DFT results

Calculations on *Mo(NH3)(PF3)2 → *Mo(PF3)2 + *NH3 on β-Mo2N(001) (Mo/N-terminated) with r2SCAN+rVV10//rev-vdW-DF2 (remark: the same calculation in rev-vdW-DF2 missed its lab check) yield an activation energy from the adsorbed reactant of 0.80 eV.
With RPBE//r2SCAN+rVV10, we obtain for the reaction GeCl4(g) → GeCl3* + Cl* (dissociative adsorption) at the two atoms of one dimer (bare Ge and bare Ge) on otherwise chlorine-covered germanium (001)-(2×1) surface (slab model with a 2.56 nm² lateral cell) (remark: not checked against measurements) a reactant adsorption energy (negative if bound) of 0.28 eV and a reaction energy from separated reactants to product of -0.31 eV.
Calculations on the reaction Ti(CH3CH(CH3)O)4(g) + 2 Al(CH3)3(g) → TiAl(s) + Al(CH3CH(CH3)O)(CH3)2(g) + 5/6 CH3CH2CH3(g) + 13/6 CH3CHCH2(g) + 1/3 CH3CCH(g) + 3 CO(g) + 6 H2(g) with ωB97M-V with measured sublimation enthalpies and rev-vdW-DF2's formation energy of the solid (remark: this method missed its lab check) yield a reaction enthalpy ΔH at T = 298 K of 8.38 eV.
With DFT-HSE06, we obtain for the Pd_Al defect in alpha-Al2O3 (charge -2, spin 1/2, about C1 symmetry, nucleus: O with 3 Al at 1.80 to 1.92 Å and 1 Pd at 2.30 Å, 2.3 Å from the atom with the most spin) an isotropic hyperfine parameter a for ¹⁷O of -49.3 MHz, a ¹⁷O anisotropic HFCC A_aniso (A∥ = A_iso + 2A_aniso) of -10.2 MHz, a Voronoi atomic spin population ρ of 0.061 electrons, a net s-electron spin within the atom's projector augmented-wave sphere of 0.006 electrons and a N_p↑ − N_p↓ in the atom's PAW sphere of 0.046 electrons.
With ωB97M-V/SMD//B3LYP-D4, we obtain for peracetic acid oxidation of the Si–H bond of the Si model cluster Si(SiH3)3–H in aqueous solution (single-step oxidation in 1 M etchant, 3 extra water molecules treated explicitly) (remark: this method missed its lab check) a contribution of the gas-phase electronic energy to Δ‡G at T = 25 °C of 116.8 kJ/mol, a solvation part of ΔG_act (continuum model, T = 25 °C) of -23.4 kJ/mol, a ΔZPE‡ at 25 °C of -3.3 kJ/mol, a thermal correction to ΔH‡ at 25 °C (ZPE not included) of 1.1 kJ/mol and an entropic contribution (−TΔS‡) to the Gibbs free energy of activation at 25 °C of 52.6 kJ/mol.
With DFT-PBEsol, we obtain for the band of the O-H stretch of hydrogen-bonded OH bonded to Si (the 3rd highest in wavenumber of 3 such; one mode per cell) at the reacting site after the step O-H* + SiMe3(OEt) → O-SiMe2(OEt)* + CH4 on a-SiO2 with 4.1 surface OH sites per nm² (computational cell 1.5 nm² in area) (remark: one small patch, and a learned potential made the glass; the product may have lower forms) an average length of the stretching bonds of 1.017 Å.
With DFT-HSE06, we obtain for Cl_C-B_C in 4H-SiC (most stable geometry for each charge state) (remark: its two charges lie on unlike sites or axes; not checked against measurements) a (+1/0) level relative to the valence band maximum of 2.39 eV, a linear pressure coefficient of ε(+1/0) − E_VBM of 4 meV/GPa and a pressure coefficient of the (+1/0) transition level relative to the conduction band, as depth below the CBM of -2 meV/GPa.
Calculations on a free-standing 2 nm diameter [110] nanowire of WSi2 (space group I4/mmm) (106 atoms per repeat, as W36Si70) with DFT-r2SCAN yield a bond deficit of the ideal cut normalised to the bulk bond count (r_cut = 3.13 Å) of 13 % and a fraction of undercoordinated atoms in the ideal bulk-cut structure of 43 %.